Calculated properties

Calculations on CrPd4 (space group I4/m) with GGA-PBEsol (remark: not the ground state) yield a bulk modulus of 187 GPa.
Calculations on Hg$_{4}$PoTe$_{3}$ (space group Pm$\bar{3}$m) with GGA-PBEsol yield a bulk modulus of 58 GPa.
With PET-OMat-S (machine-learned potential), we obtain for Mn$_{4}$FePtNi$_{4}$ (space group P4mm) (remark: doubtful: it relaxed to a cell whose proportions differ from the given one's by over 8%) a bulk modulus of 152 GPa.
Calculations on Ti$_{3}$AlN (space group Cmcm) with GGA-PBEsol yield a bulk modulus of 155 GPa.
Calculations on Sr$_{4}$Ni$_{4}$SbAs$_{3}$N$_{2}$ (space group P1) with MACE-MPA-0 (machine-learned potential) yield a bulk modulus of 49 GPa.
With GGA-PBEsol, we obtain for Y6Al2C (space group Fm-3m) a bulk modulus of 63 GPa.
Calculations on In2Al5P3Sb4 (space group R3m) with MACE-MPA-0 (machine-learned potential) yield a bulk modulus of 61 GPa.
With PET-OMAD-S (machine-learned potential), we obtain for Ta4Nb4Mo (space group I4/mmm) a bulk modulus of 168 GPa.
With GGA-PBEsol, we obtain for CsHO (space group Cmc2$_{1}$) a bulk modulus of 24 GPa.
With PET-OMAD-S (machine-learned potential), we obtain for CaY$_{2}$Se$_{4}$ (space group Imma) a bulk modulus of 42 GPa.
Calculations on AgHg$_{2}$AlTe$_{4}$ (space group I$\bar{4}$2m) with PET-MAD-S 1.6+D3(BJ) (machine-learned potential) yield a bulk modulus of 45 GPa.
With MACE-MPA-0+D3(BJ) (machine-learned potential), we obtain for Mo$_{2}$S$_{2}$SeTe (space group Cm) a bulk modulus of 54 GPa.
Calculations on ZrTi$_{3}$Nb$_{2}$Sb$_{2}$ (space group I4mm) with GGA-PBEsol yield a bulk modulus of 136 GPa.
Calculations on Ga4Al3N7 (space group Cm) with GGA-PBEsol yield a bulk modulus of 194 GPa.
Calculations on Mo$_{3}$Cu (space group Pm$\bar{3}$n) with MACE-MPA-0 (machine-learned potential) yield a bulk modulus of 290 GPa.
Calculations on LaNbSi$_{3}$ (space group P6$_{3}$/mmc) with GGA-PBEsol yield a bulk modulus of 124 GPa.
Calculations on Co$_{3}$Cu$_{2}$NiAl$_{6}$ (space group Pm) with MACE-MPA-0 (machine-learned potential) yield a bulk modulus of 164 GPa.
With GGA-PBEsol, we obtain for Ni$_{3}$CuAl$_{6}$ (space group P3m1) a bulk modulus of 136 GPa.
Calculations on MoW$_{3}$Rh$_{8}$ (space group Cm) with GGA-PBEsol yield a bulk modulus of 315 GPa.
Calculations on Ca$_{2}$ScPd$_{3}$ (space group P4/mmm) with GGA-PBEsol yield a bulk modulus of 74 GPa.
With HSE, we obtain for Hf$_{3}$Zr$_{3}$CoSb$_{2}$ (space group P$\bar{6}$2m) a bulk modulus of 131 GPa.
With PET-OMat-S (machine-learned potential), we obtain for Co$_{3}$Cu$_{2}$Al$_{8}$ (space group Cmmm) a bulk modulus of 113 GPa.
With PET-OMat-S (machine-learned potential), we obtain for Co2Ru4Ni6Cu3 (space group C2/m) a bulk modulus of 203 GPa.
Calculations on Zn$_{5}$SSe$_{4}$ (space group I$\bar{4}$) with r²SCAN yield a bulk modulus of 68 GPa.
With GGA-PBEsol, we obtain for Rh$_{2}$AsSb (space group P2$_{1}$/c) a bulk modulus of 161 GPa.
Calculations on Ag5Cu4 (space group P-3m1) with GGA-PBEsol yield a bulk modulus of 134 GPa.
With PET-OMAD-S (machine-learned potential), we obtain for K$_{3}$RbAuBr$_{2}$Cl (space group Pm) a bulk modulus of 15 GPa.
Calculations on MnPdCoNi$_{5}$ (space group Amm2) with PET-OMat-S (machine-learned potential) yield a bulk modulus of 182 GPa.
With PET-OMat-S (machine-learned potential), we obtain for MgSc$_{4}$Ag$_{5}$ (space group P4/mmm) a bulk modulus of 72 GPa.
With GGA-PBEsol, we obtain for LaIrCoP$_{2}$ (space group I$\bar{4}$m2) a bulk modulus of 134 GPa.
Calculations on Ca$_{2}$CdSbBi (space group Cmc2$_{1}$) with r²SCAN yield a bulk modulus of 37 GPa.
Calculations on Na$_{2}$ZnSnS$_{4}$ (space group I$\bar{4}$2m) with r²SCAN yield a bulk modulus of 42 GPa.